amorphous gallium zinc oxide with an atomic Ga:Zn ratio of 2:1, Zn atom (bonded to 4 O; 3.57 Å from the defect) at interstitial H (charge +1; as a hydroxyl; nearest metals Ga at 2.4 Å, Zn at 2.4 Å, Ga at 2.6 Å, Ga at 3.1 Å and Ga at 3.3 Å) by LAK on r2SCAN geometries (remark: such values missed their lab check; a learned potential made the glass) => ⁶⁷Zn quadrupolar coupling constant C_Q -28.2 MHz
OH-terminated α-cristobalite SiO₂(101) with 4.9 single Si-OH groups per nm², band of the Si-O stretch of O bonded to Hf and Si (mixed with the Hf-O stretch of O bonded to Hf and Si; one mode per cell) at the reacting site after the step O-Hf(OMe)3* + H2S → O-Hf(OMe)2(SH)* + MeOH (earlier: Hf(OMe)4 monomer binds at O-H and loses OMe as MeOH), 1.6 nm² cell by r2SCAN+rVV10 (remark: the product may have lower forms) => d_avg of the bonds involved in the stretching mode 1.601 Å, axial component of the bond's Cartesian interatomic force constant 27.3 eV/Å², weight of the assigned motion in the band 56 %
wurtzite GaN (P63mc), F on N's site next to Li on Ga's site, charge 0, Cs symmetry, local vibrational mode: the 5th highest of 6, in a phonon gap by r²SCAN => kinetic energy distribution (KED) fraction for the Li atom in the defect 0.29, squared amplitude of the normalised mass-weighted eigenvector on one N atom at a distance of 1.97 Å from the defect Li 0.21, proportion of the vibrational mode's kinetic energy carried by an N neighbour 1.96 Å away from the Li of the defect (greater share of 2 such neighbours) 0.08, fraction of the mode's kinetic energy on an N atom 1.96 Å from the defect's Li (smaller fraction of 2 such atoms) 0.06, kinetic energy fraction of the mode localized on a Ga atom near the defect 0.06, vibration angle of the defect's Li atom with respect to the c-axis 25 degrees
one Re atom on a free-standing 1H-WSe₂ monolayer with an Se tetravacancy, two adjacent sites vacant in both the top and bottom faces, where it lands by r2SCAN+rVV10 => Bader charge of Re -0.25 e, Hirshfeld moment on Re 0.13 μ_B, M_tot 1 μ_B, shortest Re–W interatomic distance 2.40 Å, shortest Re–Se interatomic distance 2.62 Å
Al₃Li (Pm-3m, #221), complex formed by an oxygen interstitial defect and a lithium vacancy by LAK + defect scattering theory (remark: not checked against measurements; probably only metastable against splitting into two defects) => residual resistivity per atomic percent in the dilute limit 7.78 μΩ cm per at.%
a-Al₂O₃ with 7.2 OH/nm², reaction O-H* + Si2Cl6 → O-Si(SiCl3)Cl2* + HCl (first ligand exchange; SiCl3 = trichlorosilyl), 1.11 nm² cell by r2SCAN+rVV10 (remark: one patch of a glass that a learned potential made; other bonds change too) => Si-O bond length of the newly formed bond in the product 1.57 Å
HfO₂(-111) (monoclinic, hydroxylated, 2.3 terminal OH nm⁻² + 2.3 bridging OH nm⁻²), O atom (bonded to C) of intact adsorbed RuCpEt(CO)2, coverage 0.76 per nm² by PBEsol ΔSCF on r2SCAN+rVV10 geometries (remark: its lab check passed, but had no case like this) => EB(O 1s) (adsorbate-free surface E_vac = 0, calibrated to one experimental line) 538.76 eV, binding energy offset of the oxygen 1s photoemission peak from the substrate's own peak 3.41 eV
sphalerite-type GaN with P on 4.17% of the anion positions, stress-free, Ga48P2N46 cell by LDA (remark: not checked against measurements) => unit-cell dimension a 4.495 Å
Si2N2O (Cmc21), Al on Si's site next to F on O's site, charge -1, spin 1/2, about C1 symmetry, nucleus: Si with 3 N at 1.75 to 1.78 Å and 1 F at 1.93 Å, with the most spin by HSE06 (remark: this charge is never the stable one; the isotropic part lacks core polarization) => smallest-magnitude principal value of the ²⁹Si hyperfine tensor -632 MHz, ²⁹Si hyperfine parameter A2 (principal values ordered by magnitude) -639 MHz, largest-magnitude principal value of the ²⁹Si hyperfine tensor -759 MHz
gas-phase dissociation B(iPr)3 → B(iPr)2 + iPr by ωB97M-V//ωB97X-D3(BJ) (remark: not checked against measurements) => BDE at 0 K 4.16 eV
Mg at the coincidence interface of Rh(111) with O-terminated α-quartz SiO2(0001), one solute atom per 0.81 nm², matched at 13:4 surface cells, rotated by 13.9°, SiO2 strained by -1.5% and -1.5% by PBEsol (remark: not checked against measurements; an idealized interface, with no sites tried inside the SiO2; a lower, rearranged form isn't counted) => solute binding energy at the most stable site relative to a substitutional site in bulk Rh, negative if bound -2.45 eV
orthorhombic (Pca2_1) Hf₀.₅Zr₀.₅O₂(001) ferroelectric capacitor with W(110) electrodes at zero bias, 8 cation planes thick, ordered alloy, bcc W strained to fit the film, abrupt single-domain model, polarization counted from cubic fluorite, with Mo in place of the metal of the electrode's first plane at its top interface, polarized away from the top interface by LDA on r2SCAN+rVV10 geometries (remark: not checked against measurements) => internal electric field along the film normal (positive along the polarization) 2.1 MV/cm
gaseous POCl2, name: dichlorooxophosphorus by binary-encounter-Bethe (BEB) theory on Hartree-Fock orbitals with an ωB97M-V threshold (remark: this method missed its lab check) => peak value of the total electron ionisation cross-section Q_ion 9.51 Å²
4H-silicon carbide, complex formed by a substitutional aluminum impurity at the silicon site and a carbon vacancy, 4H polytype, charge -1, Cs symmetry, local vibrational mode: the only one, mostly of atoms other than the defect's Al, in a phonon gap by PBEsol at r2SCAN's lattice (remark: its lab check passed, but had no case like this; the ground state's spin is unsure) => ω_harm 686 cm^-1
amorphous Si3N4 with 4.3 NH2 and 4.3 NH per nm², gain peak (mostly the scissor of NH2 bonded to Si) in the infrared difference spectrum (after less before, reacting groups only, field normal to the surface, 20 cm-1 line width) of the step N-H* + HfCl4 → N-HfCl3* + HCl, 1.2 nm² cell by r2SCAN+rVV10 (remark: such values missed their lab check in r2SCAN+rVV10; one small patch, and a learned potential made the glass; the product may have lower forms) => harmonic vibrational wavenumber ν̃ 1538 cm^-1
SiH₂I₂ adsorbed on a CoSi(100) surface terminated by cobalt and silicon and already carrying 1.9 cyclopentadienyl ligands per square nanometer, 1.56 nm² cell by optB88-vdW//rev-vdW-DF2 (remark: the same calculation in rev-vdW-DF2 missed its lab check on clean surfaces; it may split as it lands) => surface binding energy of the adsorbate, Eb (negative if bound) -2.46 eV
a-Si:H with C_H = 10 at.% (simulation cell: H₁₂Si₁₀₈), reaction Si-H + HCl → Si-Cl + H2 of one molecule with one Si-H bond, at one 1.49 Å bond picked for a low transition state, with the attacked Si bonded to H at 1.49, Si at 2.40, Si at 2.44 and Si at 2.47 Å, and the leaving H to 1 Si by PBE0-D3(BJ) on r2SCAN+rVV10 geometries (remark: barely checked against measurements; a learned potential made the glass; other bonds change too; some cells of the glass have a lower form; probably about 0.2 eV too low, to judge by coupled cluster on molecules; the highest of 2 saddles; a higher saddle may lie on the way) => E(TS) − E(free molecule) − E(empty glass) 0.57 eV
niobium (Im-3m, #229), C on an interstitial site at the 90° (edge) 1/2⟨111⟩ dislocation, Burgers vector 1/2⟨111⟩, line along ⟨112⟩, glide plane (110), one defect per 8.0 Å of line by PBEsol => bulk value of the shortest C bond length 2.06 Å, net charge on the carbon atom from Löwdin population analysis, in the bulk -0.65 e
baddeleyite (zirconia), substitutional iron impurity at the zirconium site, charge -1, 5 unpaired electrons, no free-carrier scattering, 1e20 defects/cm³ by PBEsol (partly with r2SCAN force constants) + T-matrix and Boltzmann transport (remark: the same calculation in r2SCAN missed its lab check on dopants that give free carriers; leaves out scattering by the defect's spin or reorientation; the host's anharmonic force constants fit less well than usual) => mean phonon-defect scattering rate τ⁻¹ at 1.5 THz from the mass perturbation VM alone 0.077 ns⁻¹, mean phonon-defect scattering rate τ⁻¹ at 2 THz from the mass perturbation VM alone 0.24 ns⁻¹, mean phonon-defect scattering rate τ⁻¹ at 3 THz from the mass perturbation VM alone 1.6 ns⁻¹, mean phonon-defect scattering rate τ⁻¹ at 4 THz from the mass perturbation VM alone 5.1 ns⁻¹, mean phonon-defect scattering rate τ⁻¹ at 6 THz from the mass perturbation VM alone 19 ns⁻¹, mean phonon-defect scattering rate τ⁻¹ at 8 THz from the mass perturbation VM alone 23 ns⁻¹
beta-gallium oxide (C2/m, #12), substitutional manganese impurity at the gallium site, charge -1, spin 5/2, on the Ga site with 6 O at a mean 2.00 Å, about Cs symmetry, nucleus: Ga with 6 O at 1.89 to 2.10 Å, 3.05 Å from the atom with the most spin, mean of 2 alike by PBEsol on HSE06 geometries (remark: the isotropic part lacks core polarization) => A_iso(⁶⁹Ga) 11.2 MHz, ⁶⁹Ga anisotropic hyperfine parameter b (A∥ = a + 2b) 0.57 MHz
pristine tetragonal SrTiO₃(001) with SrO termination, etch step SF6(g) → 2 F (each on 2 Sr) + SF4 (on 1 Sr), where the SF4 is held only through its F, with no bond from its S to the surface (SF6 breaking its S-F bond), 1.21 nm² cell by HSE06-D3(BJ)//r2SCAN+rVV10 (remark: not checked against measurements) => ΔE_ads before reaction (negative if bound) -0.30 eV, reaction energy with the separated reactants as the zero of energy 0.19 eV
polar orthorhombic (Pca21) Hf0.5Zr0.5O2 with La on 12.5% of the cation sites, Ti on 6.25% of the cation sites and compensating vacancies on 3.12% of the O sites, stress-free, one quasi-random Hf13Zr13La4Ti2O62 cell, single domain, axis 1 the long one and 3 along the polarization as counted from fluorite by PBEsol (remark: not checked against measurements) => C44 60 GPa, C55 50 GPa, C66 77 GPa
interstitial H in amorphous In2O3 (in cells of 150 atoms) by r2SCAN + transition-state theory (remark: a learned potential made the glass; the activation energy is too high, to judge by measurements on In-Ga-Zn oxides) => SD over samples of the activation energy for defect diffusion (charge +1, 100–400 °C) 0.14 eV
hydroxylated anatase TiO2(001), with 4.7 terminal OH per nm², reaction O-H* + Ti(OEt)4 → O-Ti(OEt)3* + EtOH (first ligand exchange), 1.28 nm² cell by r2SCAN+rVV10 (remark: other bonds change too; the path is probably at a poor site) => zero-point correction to ΔE_rxn, from the separated reactants to the separated products 0.00 eV
molybdenum mononitride (Pnma, #62), iron diffusion via vacancies, on Mo's site, paired with a vacancy of Mo, axes b < c < a by PBEsol on r2SCAN geometries (remark: not checked against measurements; the perfect host can distort, which makes this less sure) => binding energy of the solute–vacancy pair (positive values mean binding) -0.09 eV
clean (0001) surface of ruthenium, band of the antisymmetric stretch of H bonded to Ru and Si (mixed with the symmetric stretch of H bonded to Ru and Si; bend of SiH bonded to three Ru; one mode per cell) at the reacting site before the step Cl* + SiH3* → SiH3Cl (earlier: SiH3Cl dissociates at its bond to Cl), 1.0 nm² cell by r2SCAN+rVV10 => weight of the assigned motion in the band 51 %
amorphous In-Ga-Zn oxide (In:Ga:Zn = 1:4:1), O atom (bonded to 1 In and 2 Ga; 3.08 Å from the defect) at an O vacancy (charge 0; the missing O was bonded to 1 In and 3 Ga; nearest metals Ga at 1.5 Å, Ga at 2.0 Å, Ga at 2.4 Å, In at 2.5 Å and Ga at 3.2 Å) by r²SCAN (remark: such values missed their lab check; a learned potential made the glass) => electric quadrupole coupling constant C_Q of the O-17 nucleus 5.72 MHz, asymmetry parameter η of the electric field gradient tensor 0.51
the reactant complex of the gas-phase oxidative addition Ir(MeCp) + HBr → IrH(MeCp)Br, triplet by ωB97M-V//ωB97X-D3(BJ) (remark: not checked against measurements; strong spin-orbit coupling is left out) => relative enthalpy at 298 K (vs. separated reactants) -95.7 kJ mol⁻¹
SnF₄ (001), reaction Sn* + 4 F* + 4 HI(g) → Sn vacancy + SnI4(g) + 4 HF(g) at a top Sn atom (originally bonded to 6 F), 1.65 nm² cell by RPBE//r2SCAN+rVV10 (remark: r2SCAN+rVV10 missed its lab check on which materials etch) => overall reaction energy per atom removed -0.96 eV
the aqueous cleavage of the Si-Si bond of SiH2(SiH3)-SiH3 (a cluster model of silicon) by HF2⁻, 1 further explicit water, etchant at 1 mol/L, associative path by r2SCAN-D4/SMD//B3LYP-D4 (remark: this method missed its lab check; the change with temperature is unreliable; with so few waters the barrier may be far off) => log₁₀(k_TST/s⁻¹) per bond (80 °C, [etchant] = 1 M) -3.4
the gas-phase dissociative ionization e⁻ + LaCl2(OtBu) → LaCl(OtBu)⁺ + Cl + 2 e⁻ by PBE0-D3(BJ)//ωB97X-D3(BJ) (remark: not checked against measurements) => thermochemical threshold at 0 K 10.42 eV
molybdenum at the coincidence-lattice interface of iridium (111) with the (0001) face of β-phase Si₃N₄, one solute atom per 1.60 nm², matched at 25:3 surface cells, rotated by 30°, Si3N4 strained by 3.2% and 3.2% by PBEsol (remark: not checked against measurements; an idealized interface, with no sites tried inside the Si3N4) => solute binding energy at the most stable site relative to a substitutional site in bulk Ir, negative if bound -0.29 eV